DFT results

- Cs2RbH3 in I4/mmm: r2SCAN+rVV10 average atomic basin volume of cesium from Bader analysis 41.6 Å³, average atomic basin volume of rubidium from Bader analysis 33.0 Å³, average atomic basin volume of hydrogen from Bader analysis 20.3 Å³